## orthorhombic Gd2YMg3AuGa2 (space group Amm2)
DFT (r2SCAN) results
N(EF) with SOC: 0.39 per eV per atom

## tetragonal GaPH4Cl4 (space group I4_1/a)
r2SCAN+rVV10 shifted to the HSE06 gap results
index of refraction at 589 nm for light polarized perpendicular to the c-axis: 1.68
refractive index for 589 nm light polarised parallel to the c-axis: 1.71

## monoclinic Mg7Al22O40 (space group Cm)
DFT (r2SCAN) results
stiffness coefficient c44: 99.7 GPa
stiffness coefficient c55: 94.1 GPa
stiffness coefficient c66: 127 GPa
stiffness coefficient c15: 36.0 GPa
stiffness coefficient c25: -38.4 GPa
stiffness coefficient c35: -6.6 GPa

## C10H13NO2S (space group P-1)
r2SCAN+rVV10 results
E_above_hull: 207 meV per atom
energy of cohesion: 4.65 eV/atom
ρ: 1.40 g/cc

## Y2Cu2Zn (space group P4/mbm)
DFT (r2SCAN) results
mean Bader charge on yttrium atoms: 1.58 e
mean Bader charge on copper atoms: -1.19 e
mean Bader charge on zinc atoms: -0.78 e

## ScMnNi (space group Imma)
DFT (r2SCAN) results
ε2^inter(0.5 eV): 35
ε2^inter(0.75 eV): 57
ε2^inter(1 eV): 43
ε2^inter(1.25 eV): 34
ε2^inter(1.5 eV): 30
ε2^inter(2 eV): 19

## triclinic C6H16Cu2N2O12 (space group P-1)
r2SCAN+rVV10 results
dE_g/dP: -19.7 meV/GPa
computed band gap volume deformation potential: 0.41 eV
computed volume deformation potential of the minimum direct band gap: 0.41 eV
logarithmic volume derivative of the magnetic moment: 0.02
bulk modulus B: 20.7 GPa

## orthorhombic Cu2GeTe2Se (space group Cmc2_1)
r2SCAN+rVV10 results
E_f: -0.12 eV/atom

## monoclinic K2NaCdF6 (space group P2_1/c)
DFT (r2SCAN) results
E_f: -2.55 eV/atom

## monoclinic LiBrF6 (space group C2/m)
r2SCAN+rVV10 results
E_above_hull: 58 meV per atom
energy of cohesion: 2.57 eV/atom
ρ: 3.42 g/cc

## triclinic CoRe2O8·4H2O (space group P-1)
hybrid DFT (HSE06) results
computed energy gap: 3.94 eV

## triclinic Ta3S5 (space group P1)
hybrid DFT (HSE06) results
computed energy gap: 0.00 eV